First-principles data

Formula	System	Theory	Result
the transition state of the gas-phase protolysis Mo(N(CH3)2)4 + (CH3)3CNH2 → Mo((CH3)3CNH)(N(CH3)2)3 + HN(CH3)2	singlet path	ωB97X-D3(BJ)	magnitude of the imaginary frequency 680 cm-1; total Hirshfeld charge on the first reactant's atoms 0.17 e
saddle point for the gas-phase TaBr2I3 + HI → TaBrI4 + HBr protonolysis reaction	singlet PES	ωB97X-D3(BJ)	magnitude of the imaginary frequency 522 cm-1; total Hirshfeld charge on the first reactant's atoms -0.04 e
the transition state of the gas-phase abstraction Cu(acac)2 + NH2 → Cu(CH3C(O)CHC(CH2)O)(acac) + NH3	triplet path; acac: acetylacetonate	ωB97X-D3(BJ)	magnitude of the imaginary frequency 1818 cm-1; C-N distance (additional bond between the two reactants) 2.56 Å; C-N Mayer bond order (additional bond between the two reactants) 0.13; total Hirshfeld charge on the first reactant's atoms 0.03 e; net spin population on the first reactant's atoms 1.44
the transition state of the gas-phase protolysis Ga(C2H5)2F + HF → Ga(C2H5)F2 + C2H6	singlet path	ωB97X-D3(BJ)	magnitude of the imaginary frequency 1001 cm-1; total Hirshfeld charge on the first reactant's atoms 0.09 e
the transition state of the gas-phase protolysis InCp + CH3OH → In(CH3O) + CpH	singlet path	ωB97X-D3(BJ)	magnitude of the imaginary frequency 1007 cm-1; total Hirshfeld charge on the first reactant's atoms 0.13 e
gas-phase abstraction TS connecting the reactants SnCl2 + CH3 to the products SnCl + CH3Cl	doublet-state reaction	ωB97X-D3(BJ)	magnitude of the imaginary frequency 753 cm-1; Sn-C distance (additional bond between the two reactants) 4.13 Å; Sn-C Mayer bond order (additional bond between the two reactants) 0.21; total Hirshfeld charge on the first reactant's atoms -0.07 e; net spin population on the first reactant's atoms 0.52
saddle point for the gas-phase Pt(CH2CHCH2)2 + CH3SH → Pt(CH2CHCH2)(CH3S) + CH3CHCH2 protonolysis reaction	singlet PES	ωB97X-D3(BJ)	magnitude of the imaginary frequency 1162 cm-1; total Hirshfeld charge on the first reactant's atoms 0.01 e
saddle point for the gas-phase SiF4 + CH3CH2OH → SiF3OCH2CH3 + HF protonolysis reaction	singlet PES	ωB97X-D3(BJ)	magnitude of the imaginary frequency 792 cm-1; total Hirshfeld charge on the first reactant's atoms -0.23 e
the transition state of the gas-phase protolysis Mo(OH)3F3 + H2O → Mo(OH)4F2 + HF	singlet path	ωB97X-D3(BJ)	magnitude of the imaginary frequency 118 cm-1; total Hirshfeld charge on the first reactant's atoms 0.03 e
the transition state of the gas-phase oxidative addition Rh(Me-amd)(CO) + H2S → RhH(Me-amd)(SH)(CO)	singlet path, step 2 of 2; Me-amd: N,N'-dimethylacetamidinate	ωB97X-D3(BJ)	magnitude of the imaginary frequency 515 cm-1; total Hirshfeld charge on the first reactant's atoms 0.11 e
transition state of the gas-phase protolysis MoHCp2F + HF → MoCp2F2 + H2	singlet PES	ωB97X-D3(BJ)	magnitude of the imaginary frequency 666 cm-1; Mo-H distance (additional bond between the two reactants) 2.31 Å; Mo-H Mayer bond order (additional bond between the two reactants) 0.16; total Hirshfeld charge on the first reactant's atoms 0.49 e